Computed values

La-Ru-Ga compound LaRuGa3 [I4mm] / MS-B86bl / density of electronic states g(E) within roughly 0.2 eV on either side of the Fermi level: 0.587 states/eV per atom
Cu2HgPbS2Se2 [Fmm2], on the lattice of Cu2HgGeS2Se2 / DFT (r2SCAN) / calculated energy gap: 0.00 eV